DFT results

amorphous In-Ga oxide (In:Ga = 1:2), O atom (bonded to 3 Ga at 1.87 to 1.93 Å), defect-free, quenched sample 4 by LAK on r²SCAN geometries (remark: such values missed their lab check; a learned potential made the glass) => ¹⁷O quadrupolar coupling constant C_Q 4.62 MHz